## a-SiO2 (4.1 OH/nm²), reaction O-H* + O-GaCl2* → (O)2GaCl* + HCl (later ligand exchange; following O-H* + GaCl3 → O-GaCl2* + HCl; the grafted Ga is bonded to one O and one OH of the surface), cell area 1.45 nm²
transition-state theory on HSE06-D3(BJ)//r2SCAN+rVV10 results
remark: r2SCAN+rVV10 missed its lab check on barriers; one patch of a glass that a learned potential made; the products lie above the transition state
log₁₀(k/s⁻¹) for barrier crossing at 100 °C: -5.4
log₁₀(k/s⁻¹) for barrier crossing at 200 °C: -1.4
log₁₀(k/s⁻¹) for barrier crossing at 300 °C: 1.2
log₁₀(k/s⁻¹) for barrier crossing at 400 °C: 3.0

## otherwise H-covered Ge(001)-2×1, reaction GeH2* → Ge* + H2(g) (elimination from an adsorbed fragment; the group's H leaves with one of its own H atoms) bridging neighbouring atoms of two dimers in one row (Ge and Ge), 2.56 nm² cell
transition-state theory on ωB97M-V//r2SCAN+rVV10 results
remark: not checked against measurements
log10 of the rate constant in s⁻¹ at 300 °C: -1.3
log10 of the rate constant in s⁻¹ at 400 °C: 0.9
log10 of the rate constant in s⁻¹ at 500 °C: 2.6